{"compound": "CsRbAu2Te2", "space_group": "P2/m", "system": "2 + 2 superlattice", "method": "DFT-PBEsol", "electron band mass [m_0]": 0.37}
{"compound": "TaVNb2N4", "space_group": "Pmm2", "system": "1 + 1 superlattice", "method": "PET-OMat-S (machine-learned potential)", "K0 [GPa]": 324}
{"compound": "half-Heusler HfPdSn", "space_group": "F-43m", "method": "DFT-PBEsol", "formation enthalpy [eV/atom]": -0.77}
{"compound": "TaVCo6", "space_group": "Cmme", "system": "2 + 2 superlattice", "method": "DFT-PBEsol", "formation enthalpy [eV/atom]": -0.16}
{"compound": "Ge2SnSiO8", "space_group": "P1", "system": "superlattice with a 1 + 1 repeat", "method": "DFT-PBEsol", "average nearest-neighbor distance around Sn (CN = 4) [Å]": 1.950}
{"compound": "SnPbZrRuO6", "space_group": "R3m", "system": "superlattice with a 1 + 1 repeat", "method": "MACE-MPA-0 (machine-learned potential)", "atomic volume [A^3/atom]": 14.0}
{"compound": "AlGaNAs", "space_group": "Pmm2", "method": "DFT-PBEsol", "atomic volume [A^3/atom]": 16.0}
{"compound": "MgZnSn2O6", "space_group": "Pm", "system": "superlattice with a 2 + 2 repeat", "method": "SevenNet-0+D3(BJ) (machine-learned potential)", "formation enthalpy [eV/atom]": -1.79}
{"compound": "YScIn2N4", "space_group": "Cm", "method": "DFT-PBEsol", "remark": "doubtful: it includes the strain energy of another functional's geometry", "formation enthalpy [eV/atom]": -1.08}
{"compound": "HfSnGeSiO8", "space_group": "I-4", "system": "superlattice with a 1 + 1 repeat", "method": "AM05", "remark": "doubtful", "hole conductivity effective mass (directional harmonic mean) [m_0]": 1.270}
{"compound": "CsRbCu2S4", "space_group": "Amm2", "system": "3 + 3 superlattice", "method": "DFT-r2SCAN", "density ρ [g/cm3]": 2.910, "mean nearest-neighbour distance [Å]": 2.509, "unit-cell edge length a [Å]": 19.91, "cell length b [Å]": 6.020, "lattice parameter c [Å]": 13.53, "average nearest-neighbor distance around Cs (CN = 8) [Å]": 3.590}
{"compound": "BaCaZr2O6", "space_group": "Amm2", "method": "MACE-MPA-0 (machine-learned potential)", "formation enthalpy [eV/atom]": -3.33}